{"formula": "alpha-Ga₂O₃", "case": "Mg substituting for Ga (Mg_Ga), charge state +1, free-carrier scattering neglected, defect concentration 1 × 10²⁰ cm⁻³, directionally averaged", "xc": "PBEsol (partly with r2SCAN force constants) + T-matrix and Boltzmann transport", "remark": "the same calculation in r2SCAN missed its lab check on dopants that give free carriers; the defect's scattering is probably a little low", "lattice thermal conductivity κL at 300 K for a boundary mean free path of 20 nm [W/m-K]": 5.12, "lattice thermal conductivity κL at 300 K for a boundary mean free path of 100 nm [W/m-K]": 7.61, "lattice thermal conductivity κL at 300 K for a boundary mean free path of 1000 nm [W/m-K]": 11.0}
{"formula": "α-cristobalite SiO₂(101) surface with 4.9 single silanol groups/nm²", "case": "reaction O-Si(SiCl3)Cl2* + iPrOH → O-Si(SiCl3)Cl(OiPr)* + HCl (co-reactant's ligand exchange; following O-H* + Si2Cl6 → O-Si(SiCl3)Cl2* + HCl; the grafted Si is bonded to one O of the surface; SiCl3 = trichlorosilyl), cell area 1.63 nm²", "xc": "r2SCAN+rVV10", "ZPE(TS) − ZPE(adsorbed reactants) [eV]": -0.01, "ΔZPE (separated reactants → transition state) [eV]": 0.06, "zero-point energy correction to the adsorption energy before reaction [eV]": 0.07, "ΔZPE (separated reactants → separated products) [eV]": -0.08}
{"formula": "gas-phase dissociative ionization e⁻ + V(NMe2) → V + NMe2⁺ (rearranged) + 2 e⁻", "xc": "ωB97M-V//ωB97X-D3(BJ)", "remark": "not checked against measurements; a ground state's spin is unsure", "thermochemical threshold Eth(0 K) [eV]": 8.54}
{"formula": "rutile SnO₂", "sg": "P4₂/mnm", "case": "Nb substituting for Sn neighboring Zn substituting for Sn (Nb_Sn–Zn_Sn), lowest formation energy configuration for each q", "xc": "HSEsol", "remark": "not checked against measurements", "trace of the relaxation volume tensor for q = -1, EF at the VBM [Å^3]": -0.4, "ΔV_rel (q = -1, EF = EC) [Å^3]": -9.0, "formation energy shift per percent of tensile biaxial (001) strain, q = -1, at EF = EV [meV/%]": -23, "first derivative of the defect formation energy with respect to tensile strain, [100] uniaxial stress, q = -1, Fermi level pinned at the top of the valence band [meV/%]": -5}
{"formula": "AlN(0001), with NH2 on three in four of the top Al atoms and NH3 on the rest", "case": "one impact of a neutral 50 eV Ar atom, incident along the normal, on a line that passes 0.88 Å from H 0.5 Å above the top and 0.77 Å from H 0.3 Å above the top, slab at 0 K", "xc": "r2SCAN molecular dynamics", "remark": "one trajectory, not a mean", "highest recoil energy among the slab's hydrogen atoms [eV]": 2.74}
{"formula": "clean Ge(100)-p(2×2) buckled-dimer surface after addition of 4.7 F atoms per nm²", "case": "recoil ejection of F from the surface, PKA: outermost F with 1 F–Ge bond to the surface, E_PKA = 5.18 eV, direction: outward normal, cell: 1.28 nm², temperature: 0 K, one trajectory", "xc": "r2SCAN molecular dynamics", "F height change z(7.81 fs) − z(0) [Å]": 0.53, "F height change z(17.49 fs) − z(0) [Å]": 1.06, "F height change z(30.19 fs) − z(0) [Å]": 1.58, "F height change z(43.3 fs) − z(0) [Å]": 2.00, "F height change z(61.89 fs) − z(0) [Å]": 2.51}
{"formula": "cation-terminated In₀.₅Ga₀.₅As(001) capped with Al₂O₃", "case": "Ga dangling bond (backed by two As and one O) with added F (charge 0; at the interface; nearest its centre are F at 0.9 Å, Ga at 0.9 Å and O at 2.4 Å) in a stack", "xc": "PBEsol on HSE06 geometries", "remark": "atoms' shifts narrowly missed their lab check; one small model of the interface; the alloy is an ordered stand-in", "defect-induced O 1s BE shift in the initial-state approximation (one atom, 3.0 Å from the defect center) [eV]": -0.14, "defect-induced Al 2p BE shift in the initial-state approximation (one atom, 3.1 Å from the defect center) [eV]": -0.08, "defect-induced O 1s BE shift in the initial-state approximation (one atom, 3.5 Å from the defect center) [eV]": -0.38, "defect-induced In 3d BE shift in the initial-state approximation (one atom, 3.7 Å from the defect center) [eV]": -0.06, "defect-induced O 1s BE shift in the initial-state approximation (one atom, 3.8 Å from the defect center) [eV]": -0.13, "defect-induced Al 2p BE shift in the initial-state approximation (one atom, 3.8 Å from the defect center) [eV]": -0.18}
{"formula": "thermal ALD of Mo2N on Mo/N-terminated β-Mo2N(001) from MoF5, then N2H4", "case": "doses: 10 Pa for 2 s then 100 Pa for 10 s, with 5 s purges", "xc": "a mean-field microkinetic model on r2SCAN+rVV10//rev-vdW-DF2 (worse than guessing on published processes)", "remark": "this model missed its lab check; the model lacks some of a nitride's states, so a lack of growth may be false; growth from the precursor alone may be false; saturation is unsure, as dense layers rebuild the surface; no growth of Mo2N; that may be false, as this functional puts deposition too far uphill", "net Mo deposition per ALD cycle at 100 °C [atoms/nm²]": 0.00, "net N deposition per ALD cycle at 100 °C [atoms/nm²]": 0.00, "net Mo deposition per ALD cycle at 200 °C [atoms/nm²]": 0.00, "net N deposition per ALD cycle at 200 °C [atoms/nm²]": 0.00, "net Mo deposition per ALD cycle at 400 °C [atoms/nm²]": 0.00, "net N deposition per ALD cycle at 400 °C [atoms/nm²]": 0.00}
{"formula": "a 4-atom Fe cluster on monolayer 1T-HfS2", "case": "lowest form found, unreacted with the surface", "xc": "DFT (PBEsol)", "remark": "the same calculation in r2SCAN+rVV10 missed its lab check; rests on an intact structure that is metastable against reacting with the surface", "energy required to break up into separate 2- and 2-atom clusters on the surface [eV]": 0.91}
{"formula": "amorphous indium-gallium oxide (1:5 In:Ga)", "case": "O atom (neighbours Ga at 1.86 Å (which has 4 O), Ga at 1.90 Å (4 O), Ga at 1.92 Å (4 O); 3.82 Å from the defect) at an O vacancy (charge +2; the missing O was bonded to 1 In and 2 Ga; nearest metals In at 1.9 Å, Ga at 2.0 Å, Ga at 2.6 Å, Ga at 2.7 Å and In at 3.3 Å)", "xc": "HSE06 on r2SCAN geometries", "remark": "such values missed their lab check; a learned potential made the glass; includes a lasting rearrangement of the glass", "C_Q(¹⁷O) [MHz]": 5.19, "quadrupolar asymmetry": 0.49}
{"formula": "Cu solute at the Σ5 (210)[001] STGB in bcc W", "case": "boundary loaded with 1.11 solute atoms per nm²", "xc": "DFT (PBEsol)", "remark": "the same calculation in r2SCAN missed its lab check", "ΔE_seg of the lowest-energy segregation site vs. the most stable bulk W site (negative = favourable) [eV]": -1.57}
{"formula": "reaction CoH(PF₃)₄(gas) + 2/3 Si₃H₈(gas) ⟶ CoSi₂(solid) + 4 PF₃(gas) + 19/6 H₂(gas)", "xc": "rev-vdW-DF2", "remark": "this method missed its lab check, putting depositions too far uphill", "electronic energy change of the reaction, ΔE [eV]": 0.19, "reaction free energy at 200 °C with each gas at 1 bar [eV]": -3.68, "reaction free energy at 300 °C with each gas at 1 bar [eV]": -4.40, "reaction free energy at 400 °C with each gas at 1 bar [eV]": -5.12}
{"formula": "monoclinic ZrO₂", "sg": "P2₁/c", "case": "C substituting for O neighboring La substituting for Zr (C_O–La_Zr), charge -1, at a 4-fold site of O, C1 symmetry, local vibrational mode: the only one, an asymmetric Zr-C-Zr stretch", "xc": "r2SCAN meta-GGA", "remark": "its lab check passed, but had no case like this", "¹²C→¹³C isotope shift of the harmonic frequency for the defect's C atom [cm^-1]": -26.9}
{"formula": "SiC", "sg": "F4̄3m", "case": "under uniaxial tension along [211], all other stress components relaxed", "xc": "r2SCAN meta-GGA", "transverse strain ε_[011̄] under an applied tensile strain of 15% [%]": -1.4, "transverse strain ε_[011̄] under an applied tensile strain of 17.5% [%]": -1.4, "transverse strain ε_[011̄] under an applied tensile strain of 18.8% [%]": -1.3, "transverse strain ε_[011̄] under an applied tensile strain of 20% [%]": -1.3}
{"formula": "Cu", "sg": "Fm3̄m", "case": "ordered alloy formed by replacing 1 out of every 16 Cu atoms with Ta, neutral Cu₁₅Ta cell of space group Im-3m, uniaxial tension along [110], other stress components relaxed", "xc": "r2SCAN meta-GGA", "tensile Cauchy stress σ at a strain of 1% [GPa]": 1.20, "tensile Cauchy stress σ at a strain of 2.5% [GPa]": 2.61, "tensile Cauchy stress σ at a strain of 5% [GPa]": 3.94, "tensile Cauchy stress σ at a strain of 6.2% [GPa]": 4.11, "tensile Cauchy stress σ at a strain of 7.5% [GPa]": 3.96}
{"formula": "homogeneous gas reaction in which RuCl₄ oxidatively adds N₂H₄ to afford Ru(NH₂)₂Cl₄", "xc": "transition-state theory with Eckart tunneling on PBE0-D3(BJ)//ωB97X-D3(BJ)", "remark": "the same calculation in ωB97M-V missed its lab check on rates; a ground state's spin is unsure; spin-contaminated; needs a change of spin, so may be far slower; may be far slower at low pressure; the pair may be trapped as a complex", "triplet-channel log₁₀[k∞(100 °C)/(cm³ molecule⁻¹ s⁻¹)]": -19.1, "triplet-channel log₁₀[k∞(200 °C)/(cm³ molecule⁻¹ s⁻¹)]": -17.9, "triplet-channel log₁₀[k∞(300 °C)/(cm³ molecule⁻¹ s⁻¹)]": -17.1, "triplet-channel log₁₀[k∞(400 °C)/(cm³ molecule⁻¹ s⁻¹)]": -16.4}